Simulation summary

monoclinic SrCuScS3 in C2/m, no. 12 by r²SCAN + spin-orbit coupling => SOC-induced valence-band spin splitting 0.00 meV, coefficient α of the SOC-induced valence-band spin splitting 0.00 eV Å, magnitude of the conduction-band spin splitting 0.00 meV, coefficient α of the linear-in-k spin splitting in the conduction band 0.00 eV Å
triclinic La4Hf3O12 in P-1, no. 2 by r²SCAN + spin-orbit coupling => SOC-induced valence-band spin splitting 0.00 meV, coefficient α of the SOC-induced valence-band spin splitting 0.00 eV Å, magnitude of the conduction-band spin splitting 0.00 meV, coefficient α of the linear-in-k spin splitting in the conduction band 0.00 eV Å
monoclinic SrV2O6 in C2/m, no. 12 by r²SCAN + spin-orbit coupling => SOC-induced valence-band spin splitting 0.00 meV, coefficient α of the SOC-induced valence-band spin splitting 0.00 eV Å, magnitude of the conduction-band spin splitting 0.00 meV, coefficient α of the linear-in-k spin splitting in the conduction band 0.00 eV Å
rhombohedral Rb2K2BeP2 in R-3m, no. 166 by r²SCAN + spin-orbit coupling => SOC-induced valence-band spin splitting 0.00 meV, coefficient α of the SOC-induced valence-band spin splitting 0.00 eV Å, magnitude of the conduction-band spin splitting 0.00 meV, coefficient α of the linear-in-k spin splitting in the conduction band 0.00 eV Å
Ga2S3 in Cm by r²SCAN + spin-orbit coupling => SOC-induced valence-band spin splitting 0.00 meV, magnitude of the conduction-band spin splitting 0.00 meV
triclinic LaNbO3(TeO3) in P-1, no. 2 by r²SCAN + spin-orbit coupling => SOC-induced valence-band spin splitting 0.00 meV, coefficient α of the SOC-induced valence-band spin splitting 0.00 eV Å, magnitude of the conduction-band spin splitting 0.00 meV, coefficient α of the linear-in-k spin splitting in the conduction band 0.00 eV Å
orthorhombic ZnPt(NH3)4(C2O4)2·4H2O in Immm, no. 71 by r²SCAN + spin-orbit coupling => SOC-induced valence-band spin splitting 0.00 meV, coefficient α of the SOC-induced valence-band spin splitting 0.00 eV Å, magnitude of the conduction-band spin splitting 0.00 meV, coefficient α of the linear-in-k spin splitting in the conduction band 0.00 eV Å
MgSb2S4 in C2/m by r²SCAN + spin-orbit coupling => SOC-induced valence-band spin splitting 0.00 meV, coefficient α of the SOC-induced valence-band spin splitting 0.00 eV Å, magnitude of the conduction-band spin splitting 0.00 meV, coefficient α of the linear-in-k spin splitting in the conduction band 0.00 eV Å
trigonal Rb3MgCd2Br9 in P-3m1, no. 164 by r²SCAN + spin-orbit coupling => SOC-induced valence-band spin splitting 0.00 meV, coefficient α of the SOC-induced valence-band spin splitting 0.00 eV Å, magnitude of the conduction-band spin splitting 0.00 meV, coefficient α of the linear-in-k spin splitting in the conduction band 0.00 eV Å
monoclinic KNpO4 in P21/c, no. 14 by r²SCAN + spin-orbit coupling => SOC-induced valence-band spin splitting 0.00 meV, coefficient α of the SOC-induced valence-band spin splitting 0.00 eV Å, magnitude of the conduction-band spin splitting 0.00 meV, coefficient α of the linear-in-k spin splitting in the conduction band 0.00 eV Å
cubic Cs2RbLuCl6 in Fm-3m, no. 225 by r²SCAN + spin-orbit coupling => SOC-induced valence-band spin splitting 0.00 meV, coefficient α of the SOC-induced valence-band spin splitting 0.00 eV Å, magnitude of the conduction-band spin splitting 0.00 meV, coefficient α of the linear-in-k spin splitting in the conduction band 0.00 eV Å
orthorhombic K4Au2SbP in Amm2, no. 38 by r²SCAN + spin-orbit coupling => SOC-induced valence-band spin splitting 0.00 meV, magnitude of the conduction-band spin splitting 7 meV, coefficient α of the linear-in-k spin splitting in the conduction band 0.35 eV Å
tetragonal Cs2RbHfOF5 in I4mm, no. 107 by r²SCAN + spin-orbit coupling => SOC-induced valence-band spin splitting 0.00 meV, magnitude of the conduction-band spin splitting 0.00 meV
Sn3B4O9 in P21/c by r²SCAN + spin-orbit coupling => SOC-induced valence-band spin splitting 0.00 meV, coefficient α of the SOC-induced valence-band spin splitting 0.00 eV Å, magnitude of the conduction-band spin splitting 0.00 meV, coefficient α of the linear-in-k spin splitting in the conduction band 0.00 eV Å
orthorhombic Ra3SrPo4 in Cmmm, no. 65 by r²SCAN + spin-orbit coupling => SOC-induced valence-band spin splitting 0.00 meV, coefficient α of the SOC-induced valence-band spin splitting 0.00 eV Å, magnitude of the conduction-band spin splitting 0.00 meV, coefficient α of the linear-in-k spin splitting in the conduction band 0.00 eV Å
monoclinic ScAlCl6 in C2, no. 5 by r²SCAN + spin-orbit coupling => SOC-induced valence-band spin splitting 0.00 meV, magnitude of the conduction-band spin splitting 7 meV
hexagonal AlTe in P-6m2, no. 187 by r²SCAN + spin-orbit coupling => SOC-induced valence-band spin splitting 0.00 meV, magnitude of the conduction-band spin splitting 0.00 meV
CsLuTe2 in P63/mmc by r²SCAN + spin-orbit coupling => SOC-induced valence-band spin splitting 0.00 meV, coefficient α of the SOC-induced valence-band spin splitting 0.00 eV Å, magnitude of the conduction-band spin splitting 0.00 meV, coefficient α of the linear-in-k spin splitting in the conduction band 0.00 eV Å
Y3GaSe6 in Cmc21 by r²SCAN + spin-orbit coupling => SOC-induced valence-band spin splitting 0.00 meV, magnitude of the conduction-band spin splitting 0.00 meV
monoclinic Cs8Br3Cl4F in C2/m, no. 12 by r²SCAN + spin-orbit coupling => SOC-induced valence-band spin splitting 0.00 meV, coefficient α of the SOC-induced valence-band spin splitting 0.00 eV Å, magnitude of the conduction-band spin splitting 0.00 meV, coefficient α of the linear-in-k spin splitting in the conduction band 0.00 eV Å
rhombohedral Cs8OCl3F3 in R-3m, no. 166 by r²SCAN + spin-orbit coupling => SOC-induced valence-band spin splitting 0.00 meV, coefficient α of the SOC-induced valence-band spin splitting 0.00 eV Å, magnitude of the conduction-band spin splitting 0.00 meV, coefficient α of the linear-in-k spin splitting in the conduction band 0.00 eV Å
Sr2InRh3O8 in R3m by r²SCAN + spin-orbit coupling => SOC-induced valence-band spin splitting 11 meV, coefficient α of the SOC-induced valence-band spin splitting 0.09 eV Å, magnitude of the conduction-band spin splitting 0.00 meV
monoclinic AuSnAsTe3 in P21/m, no. 11 by r²SCAN + spin-orbit coupling => SOC-induced valence-band spin splitting 0.00 meV, coefficient α of the SOC-induced valence-band spin splitting 0.00 eV Å, magnitude of the conduction-band spin splitting 0.00 meV, coefficient α of the linear-in-k spin splitting in the conduction band 0.00 eV Å
triclinic C16H14N4O4 in P-1, no. 2 by r²SCAN + spin-orbit coupling => SOC-induced valence-band spin splitting 0.00 meV, coefficient α of the SOC-induced valence-band spin splitting 0.00 eV Å, magnitude of the conduction-band spin splitting 0.00 meV, coefficient α of the linear-in-k spin splitting in the conduction band 0.00 eV Å